crystal; system; method; remark; transition level above valence band of amorphous In3GaZn2O8 (+3/+2) [eV]; transition level above valence band of amorphous In3GaZn2O8 (+2/+1) [eV]
O vacancy with added N near the amorphous HfO2/amorphous In3GaZn2O8 interface; d_int = 0.5 Å (in a-In3GaZn2O8, from interface #1); HISS; "one site in one model; a metastable level in HSE06; includes a wider rearrangement of the stack; the same calculation in HSE06 missed its lab check"; 1.94; 2.09